Simulation summary

formula; case; theory; remark; O 1s binding energy shift without final-state effects, relative to the O average in the defect-free film [eV]; O 1s BE shift (initial state only, same atom, defective minus pristine) [eV]
amorphous phase of InGaZnO₄ (270 K/ps quench); "O atom (bonded to 1 In, 1 Ga and 2 Zn; 3.83 Å from the defect) at an O vacancy (charge +2; the missing O was bonded to 1 In and 2 Zn; nearest metals Zn at 1.9 Å, Zn at 2.3 Å, In at 2.4 Å, Zn at 3.3 Å and In at 3.3 Å)"; r2SCAN; "not checked against measurements; a learned potential made the glass; without the cell's charged background, about 0.2 eV higher per unit of positive charge; with the core hole its sign may differ"; -0.19; -0.39